Computed values

r2SCAN+U run on Na2Ni7O14 in P-1, triclinic finished: volume = 11.6 Å^3/atom